Simulation summary

## Rb2PtCl6 in Fm-3m, cubic
r²SCAN+rVV10 results
average electron effective mass: 0.72 m_e

## KAl2Br7 in P21/c, monoclinic
r²SCAN+rVV10 results
average electron effective mass: 0.43 m_e

## GaUI4 in C2/m, monoclinic
r²SCAN+rVV10 results
average electron effective mass: 0.91 m_e

## Li2BaSiSe4 in I-42m, tetragonal
r²SCAN+rVV10 results
average electron effective mass: 0.41 m_e

## Sr2Ti13O22 in C2, monoclinic
r²SCAN+U results
average electron effective mass: 7.90 m_e

## CsTlO in C2/m, monoclinic
r²SCAN+rVV10 results
average electron effective mass: 0.42 m_e

## Na2CaPbCl8 in P2/m, monoclinic
r²SCAN+rVV10 results
average electron effective mass: 1.30 m_e

## BaZnNiF7 in P21/c, monoclinic
r²SCAN+U results
average electron effective mass: 12.00 m_e

## Cs3NaAg2F9 in P-3m1, trigonal
r2SCAN results
average electron effective mass: 3.30 m_e

## RbCuTeBr6 in C2, monoclinic
r²SCAN+rVV10 results
average electron effective mass: 3.90 m_e

## SrGa2Cl8 in P2/c
r²SCAN+rVV10 results
average electron effective mass: 0.60 m_e

## Ba3ErRu2O9 in P63/mmc
r2SCAN results
average electron effective mass: 9.50 m_e

## Rb2LiNp3O12 in R-3m, rhombohedral
r2SCAN results
average electron effective mass: 40.00 m_e

## Sr3FeTa2O9 in C2/m, monoclinic
r²SCAN+U results
average electron effective mass: 0.84 m_e

## InHfF6 in Fm-3m, cubic
r2SCAN results
average electron effective mass: 3.40 m_e

## In2SiO5 in Pnnm, orthorhombic
r2SCAN results
average electron effective mass: 0.36 m_e

## Ba2Ru3O8 in C2/m, monoclinic
r2SCAN results
average electron effective mass: 9.90 m_e

## LiGdS2 in I41/amd
r2SCAN results
average electron effective mass: 0.74 m_e

## La2Pt2O5 in P42/m, tetragonal
r2SCAN results
average electron effective mass: 1.30 m_e

## C4H6ClLiO6 in P-1
r²SCAN+rVV10 results
average electron effective mass: 6.00 m_e

## beta-SnB4O7
r2SCAN results
average electron effective mass: 0.68 m_e

## AgCuZrSe3 in Cmcm, orthorhombic
r2SCAN results
average electron effective mass: 0.56 m_e

## RhF4 in Fdd2
r2SCAN results
average electron effective mass: 5.80 m_e

## K3ScTe3 in C2/m
r²SCAN+rVV10 results
average electron effective mass: 3.20 m_e